formula; symmetry; case; method; result; expt.
Hf2ZrSTe3Se2; No. 8; -; r²SCAN+D3(BJ); "density 6.761 g/cm³; average nearest-neighbor distance ⟨dNN⟩ 2.678 Å; a-axis length 19.89 Å; length of lattice vector b 3.847 Å; unit cell dimension c 6.569 Å; lattice angle β of the conventional cell 93.76 °"; -
AuBr; No. 138; two-dimensional (2D) nanosheet, 2 ML; PBE+D3; electron effective mass 1.04 m_e; -
CrTiN2; No. 166; tantalum-for-titanium substitution (Ta_Ti), 1 in every 7 substituted; PET-OMat-S (machine-learned potential); substitution energy E_sub 1.4 eV; -
Mg14SiBi; No. 38; neutral missing magnesium atom (v_Mg) (site 5 of 7), calculated in a cell of 32 atoms; GGA-PBE; "mean outward relaxation of the nearest neighbours around the defect -0.046 Å; max. displacement of host atoms 0.740 Å"; -
ScAlO3 (11-20); No. 161; 5.1 Å thin film; GGA-PBE; electron affinity χ 2.6 eV; -
zinc-blende CdS; F-43m; -; B3LYP; theoretical electronic band gap 2.5 eV; band gap = 2.42 eV (sphalerite, 298 K)
SnSO4; No. 62; -; rev-vdW-DF2; theoretical lowest direct bandgap 4.038 eV; -
HfTi2O6; C2; Zr substituting for Hf, 1 in 4; GGA-PBEsol; "a-axis length 10.29 Å; length of lattice vector b 5.731 Å; unit cell dimension c 6.395 Å; doped-site bond distance d_avg, averaged over the 4 nearest neighbours 1.955 Å; relative change in volume per atom 0.276 %"; -